Computed values

Formula & Case & Method & Remark & Intensity-weighted centroid of the harmonic frequencies [cm-1] \\
\hline
α-cristobalite SiO$_2$(101) with a single-silanol density of 4.9 nm⁻² & band of the bend of CH bonded to two C and Ru (mixed with the C-C stretch of CH bonded to two C and Ru; the 4th highest in wavenumber of 6 such; 2 modes per cell) at the reacting site before the step O-Ru(C5H5)(CO)2* + H2O → O-Ru(OH)(CO)2* + CpH (earlier: RuCpEt(CO)2 binds at O-H and loses Et as C2H6), 1.6 nm² cell & PBEsol & such values missed their lab check in r2SCAN+rVV10 & 998 \\